Q: What does r²SCAN shifted to the HSE06 gap give for RaYbSi₄N₇ in P6₃mc?
A: The onset of direct absorption at 1 per μm is 3.56 eV, the computed onset above band gap is 0.01 eV, the onset of direct absorption at 10 per μm is 4.49 eV, the direct absorption at 589 nm is 0.00 per μm and the efficiency of an ideal solar cell 0.5 μm thick by direct absorption is 1.0 %.